With r2SCAN on r2SCAN+rVV10 geometries, we obtain for a C atom (in a molecule with no bond to the surface; bonded to H, O and 2 C) of intact adsorbed iPrOH on SiO2 (amorphous, 4.1 surface OH per nm²) (surface coverage 0.69 nm⁻²) (remark: one small patch, and a learned potential made the glass; the surface is metastable, as it has a lower form) a net Bader charge of the carbon atom in the ground state of 0.51 e, a final-state Bader charge of C, including the core-hole charge of -0.58 e and a gain in QTAIM electron population of the adsorbate due to the core hole (exaggerates the charge transfer) of 0.07.

Calculations on an O atom (bonded to 3 In; 3.95 Å from the defect) at interstitial H (charge -1; as a hydroxyl; nearest metals Ga at 2.5 Å, Zn at 2.5 Å, Ga at 2.9 Å, Zn at 2.9 Å and Zn at 3.2 Å) in InGaZnO4 (amorphous, low density, 4.75 g/cm³) with LAK on r2SCAN geometries (remark: such values missed their lab check; a learned potential made the glass; metals trap two of the electrons, and in HSE06 such forms are almost never as stable as charge +1; includes a lasting rearrangement of the glass) yield a ¹⁷O NMR quadrupolar coupling parameter C_Q of -4.70 MHz.